Task: estimate the AFQMC on cohesion (against r2SCAN) result for Cs2O2 (Immm).
Answer: AFQMC correction to the cohesive energy 0.03 eV/atom

Task: estimate the AFQMC on cohesion (against r2SCAN) result for orthorhombic Si2N3H (#36).
Answer: AFQMC correction to the cohesive energy 0.07 eV/atom

Q: What does AFQMC on cohesion (against r2SCAN+rVV10) give for Rb2SiCl6 (Fm-3m)?
A: The AFQMC correction to the cohesive energy is 0.00 eV/atom.

Q: What does AFQMC on cohesion (against r2SCAN) give for rhombohedral In2MgN2 (#166)?
A: The AFQMC correction to the cohesive energy is 0.08 eV/atom.